Simulation summary

cubic BaOsO3 was studied in PBEsol, where its net magnetic moment equals 0.15 μB per atom.
Mg3Cu3Be (P3m1) was studied in PBEsol, where its density equals 4.47 g/cm³, its energy above competing phases equals 40 meV/atom and its states at Fermi level equals 0.30 per eV per atom.
GeSi15 (P1) was studied in HSE06, where its calculated band gap with spin-orbit coupling equals 1.10 eV, its density equals 2.53 g/cm³ and its energy above competing phases equals 4 meV/atom.
Within r2SCAN, intermetallic MnCo4Pt3 (#166) is found to have a largest atomic moment of 3.88 μB, a magnetisation of 1.38 T, a size of the spin polarisation at Fermi level of 47 % and a lead of parallel spins over the best other order of 19 meV per magnetic atom.
Within r²SCAN+rVV10, OsSiS (#14) is found to have a shear modulus of 137 GPa and a Young's modulus of 331 GPa.
Within HSEsol, NaGeSi12C12H9 (#1) is found to have a net magnetic moment of 0.00 μB per atom.
tetragonal SrMoO4 was studied in G0W0@r²SCAN, where its calculated band gap by G0W0 equals 6.20 eV.
Within r2SCAN, the (114) surface of Sr2La3In2TaO12 (P21/c) is found to have a surface energy of 1.05 J/m².